DFT results

Q: What does DFT-HSE06 give for a neutral V vacancy in K2H2VOF5 (C2/c) (44-atom cell)?
A: The calculated maximum bandgap in the neighbourhood of the Fermi energy is 3.017 eV, the calculated HOMO-LUMO energy gap ΔEHL is 3.017 eV, the total spin magnetic moment of the cell is 3 μB and the largest local magnetic moment (spin contribution) is 0.831 μB.

Task: estimate the DFT-PBEsol result for substitutional Co (Co_V) in body-centered cubic vanadium (3.12% Co-doped).
Answer: electronic density of states near the Fermi level (within about 0.4 eV) 1.513 states/eV per atom

Task: estimate the DFT-PBEsol result for the (001) surface of InTeS (Cmcm) (14.2 Å thick).
Answer: WF 4.83 eV

Q: What does OFR2 give for the (110) surface of TiVWMn (F-43m) (10.6 Å film) (remark: doubtful: it includes the strain energy of another functional's geometry)?
A: The surface energy per unit area is 2.78 J m-2.

Q: What does DFT-HSE06 give for CaZn3Ge2 (C2/m) (remark: doubtful: it includes the strain energy of another functional's geometry)?
A: The formation enthalpy is -0.23 eV atom⁻¹.

Q: What does DFT-r2SCAN give for the (110) surface of MgNi2Sb (Fm-3m) (10.8 Å film)?
A: The WF is 4.08 eV.

Task: estimate the DFT-r2SCAN result for a neutral Ni vacancy (next to 1 Co, 3 Mn and 8 Ni) in MnCoNi6 (C2/m) (32-atom cell).
Answer: mean outward NN displacement Δr around the defect -0.018 angstrom and largest displacement of a host atom 0.124 angstrom

Task: estimate the DFT-PBEsol result for a substitutional S impurity at the Sb site (SSb) in In7As5Sb2 (C2/m) (1/4 substitution).
Answer: energy of substitution -1.36 eV

Task: estimate the r2SCAN+D3(BJ) result for P substituting for S (site 1 of 2) in Pt2SSe2Te (Cm) (1 in 6).
Answer: lattice parameter along the a axis 12.13 angstrom, cell length b 3.772 angstrom, lattice constant c 12.46 angstrom, average distance from the dopant site to its 3 nearest neighbors 2.441 angstrom and volume change per atom -1.715 %

Task: estimate the MACE-MPA-0 (machine-learned potential) result for Ta2MoSi2 (P4/mbm).
Answer: formation enthalpy -0.51 eV atom⁻¹

Q: What does DFT-HSE06 give for a neutral vacancy on the Ni sublattice (VNi) (site 3 of 3) in Ni5O8 (C2/m) (26-atom host supercell) (remark: not the ground state)?
A: The calculated maximum bandgap in the neighbourhood of the Fermi energy is 1.022 eV, the calculated HOMO-LUMO energy gap ΔEHL is 1.022 eV, the total spin magnetic moment of the cell is 4 μB and the largest local magnetic moment (spin contribution) is 1.676 μB.

Task: estimate the DFT (LDA) result for Ba2Zn2GeSn (P-6m2).
Answer: electronic density of states near the Fermi level (within about 0.4 eV) 0.366 states/eV per atom